First-principles data

Compound; System; Functional; Remark; Initial-state O 1s binding-energy shift (relative to its element's mean in the defect-free film) [eV]; Initial-state O 1s binding-energy shift (relative to the same atom without the defect) [eV]
melt-quenched amorphous InGaZnO4 (quench rate 270 K/ps); "O atom (bonded to 1 Ga and 3 Zn; 2.97 Å from the defect) at interstitial H (charge -1; as H on metal; nearest metals Zn at 1.7 Å, In at 1.9 Å, Zn at 2.6 Å, Ga at 2.8 Å and Ga at 3.0 Å)"; r2SCAN; "not checked against measurements; a learned potential made the glass; usually not the lowest form at this charge; without the cell's charged background, about 0.2 eV higher per unit of positive charge; with the core hole its sign may differ"; -0.19; -0.13